Calculated properties

VPtTe4 [P2/m, monoclinic] (-2% (001) biaxial strain) was studied in PBE+D3(BJ), where its DOS within ~0.2 eV of E_F equals 0.534 states/eV per atom, its spin polarisation near the Fermi level equals 39.83 %, its largest on-site spin moment equals 1.601 Bohr magnetons, its elastic strain energy equals 4.107 meV/atom and its average in-plane normal stress (+ tensile, − compressive) equals -1.354 GPa. IrPtGeSi [P21/m, monoclinic] (uniaxial strain ∥ [010]: -4.5%) was studied in PBEsol, where its DOS within ~0.2 eV of E_F equals 0.210 states/eV per atom, its elastic strain energy equals 18.98 meV/atom and its uniaxial stress (tension positive) equals -8.313 GPa. Zr2TaNb2N5 [Imm2, orthorhombic] (uniaxial strain ∥ [100]: +1%) was studied in PBE, where its DOS within ~0.2 eV of E_F equals 0.399 states/eV per atom and its uniaxial stress (tension positive) equals 3.048 GPa. Within PBEsol, rutile-type RuO2 (-1.2% (001) biaxial strain) is found to have a DOS within ~0.2 eV of E_F of 0.538 states/eV per atom, an elastic strain energy of 4.342 meV/atom and an average in-plane normal stress (+ tensile, − compressive) of -5.418 GPa. FeB-type YNi [Pnma, orthorhombic] was studied in PBEsol, where its DOS within ~0.2 eV of E_F equals 0.750 states/eV per atom. WCo2Si [Fm-3m, cubic] was studied in WC, where its DOS within ~0.2 eV of E_F equals 1.400 states/eV per atom, its average Fermi velocity equals 2.009 10⁵ m/s, its spin polarisation near the Fermi level equals -49.16 % and its largest on-site spin moment equals 0.422 Bohr magnetons. TaPtAl2 [I4/mmm, tetragonal] was studied in WC, where its DOS within ~0.2 eV of E_F equals 0.588 states/eV per atom and its average Fermi velocity equals 3.464 10⁵ m/s. Ti5C2N3 [R-3m] was studied in LDA (VWN), where its DOS within ~0.2 eV of E_F equals 0.320 states/eV per atom. Within WC, AgBi2 [P6/mmm, hexagonal] is found to have a DOS within ~0.2 eV of E_F of 0.455 states/eV per atom and an average Fermi velocity of 9.058 10⁵ m/s. CuInO2 [P3m1, trigonal] was studied in WC, where its DOS within ~0.2 eV of E_F equals 0.431 states/eV per atom and its average Fermi velocity equals 1.973 10⁵ m/s. Within PBEsol, IrMoO5 [Amm2, orthorhombic] (+1.6% equibiaxial strain in (001), other strain components zero) (remark: doubtful) is found to have a DOS within ~0.2 eV of E_F of 0.293 states/eV per atom. TiMoS3Te [P3m1, trigonal] was studied in PBE+D3(BJ), where its DOS within ~0.2 eV of E_F equals 0.626 states/eV per atom, its spin polarisation near the Fermi level equals 30.86 % and its largest on-site spin moment equals 0.154 Bohr magnetons. θ-Ni2Si was studied in r²SCAN, where its DOS within ~0.2 eV of E_F equals 0.545 states/eV per atom. Within LAK, TaNbAs2 [Pmm2] is found to have a DOS within ~0.2 eV of E_F of 0.158 states/eV per atom. Within r²SCAN, SiGa [I-4m2, tetragonal] is found to have a DOS within ~0.2 eV of E_F of 0.421 states/eV per atom and an average Fermi velocity of 11.67 10⁵ m/s. Within LDA, TaReS2Te2 [P3m1, trigonal] is found to have a DOS within ~0.2 eV of E_F of 0.864 states/eV per atom. Within PBE, NaTiNI [R3m, rhombohedral] is found to have a DOS within ~0.2 eV of E_F of 0.392 states/eV per atom, an average Fermi velocity of 1.874 10⁵ m/s, a spin polarisation near the Fermi level of 29.47 % and a largest on-site spin moment of 0.760 Bohr magnetons. Within PBEsol, fluorite-type CoSi2 [Fm-3m, cubic] (-2.25% (110) biaxial strain) is found to have a DOS within ~0.2 eV of E_F of 0.333 states/eV per atom, an average Fermi velocity of 7.498 10⁵ m/s, an elastic strain energy of 14.72 meV/atom and an average in-plane normal stress (+ tensile, − compressive) of -8.674 GPa. CrN [P63/mmc] was studied in PBEsol, where its DOS within ~0.2 eV of E_F equals 0.715 states/eV per atom. Within PBEsol, Mn2Pt3Ni3 [P4mm, tetragonal] (uniaxial strain ∥ [100]: +3%) is found to have a DOS within ~0.2 eV of E_F of 1.026 states/eV per atom, a spin polarisation near the Fermi level of 14.99 %, a largest on-site spin moment of 3.431 Bohr magnetons, an elastic strain energy of 6.553 meV/atom and a uniaxial stress (tension positive) of 5.505 GPa. Within rev-vdW-DF2, MoVS4 [P-6m2, hexagonal] is found to have a DOS within ~0.2 eV of E_F of 0.344 states/eV per atom, a spin polarisation near the Fermi level of -32.91 % and a largest on-site spin moment of 0.649 Bohr magnetons. Si2CGe [Cm, monoclinic] (-1.2% (010) biaxial strain) was studied in GFN1-xTB (tight binding), where its DOS within ~0.2 eV of E_F equals 0.043 states/eV per atom, its elastic strain energy equals 3.965 meV/atom and its average in-plane normal stress (+ tensile, − compressive) equals -3.328 GPa. Within r²SCAN, Ba2PbSnSe6 [P4/mmm, tetragonal] (remark: doubtful) is found to have a DOS within ~0.2 eV of E_F of 0.545 states/eV per atom. Within PBEsol, a sheet of Hf2MoSnS8 is found to have a DOS within ~0.2 eV of E_F of 0.409 states/eV per atom, a spin polarisation near the Fermi level of 22.18 % and a largest on-site spin moment of 0.358 Bohr magnetons.